Calculated properties

- Mg2Pb2SSe3 [P3m1]: DFT (r2SCAN) directional harmonic mean hole mass ⟨1/mh*⟩⁻¹ 1.066 mₑ